pair of bare W(110) and, as its reference, amorphous SiO$_{2}$ with 4.1 OH/nm², initial uptake of AlCl3 after the inhibitor aniline (100 Pa; a full layer wherever it stays), gas-phase precursor at a pressure of 10 Pa by transition-state theory on r2SCAN+rVV10 (no better than guessing on published processes) (remark: this method missed its lab check on sticking probabilities; first steps on ideal surfaces, not a film's selectivity; one patch of a glass that a learned potential made; the reference surface relaxed to a lower form; the slab has a lower form; this approach missed its lab check on selectivity; uptake on SiO2 may be too high; uptake on W(110) may be too high) => log10 of the ratio of the uptake rate on W(110) to that on SiO$_{2}$ at 150 °C 0.0, log10 of the ratio of the uptake rate on W(110) to that on SiO$_{2}$ at 250 °C 0.0, log10 of the ratio of the uptake rate on W(110) to that on SiO$_{2}$ at 350 °C 0.0